Formula; System; Theory; Remark; Result
NO on CO/Ru(0001) at a precoverage of 9.8 CO/nm²; 1.02 nm² cell; r²SCAN+rVV10//rev-vdW-DF2; the same calculation in rev-vdW-DF2 missed its lab check on clean surfaces; "adsorption energy, with more negative values meaning stronger binding -2.52 eV; adsorption energy relative to that on the clean surface (positive = destabilized) 0.37 eV"
Ru(EtCp)2 adsorbed on GaN(0001), with NH2 on three in four of the top Ga atoms and NH3 on the rest; coverage 0.95 per nm², intact; RPBE-D3//r²SCAN+rVV10; "not checked against measurements; the slab has an unscreened polarization field"; E_ad (negative values indicate attraction to the surface) -0.75 eV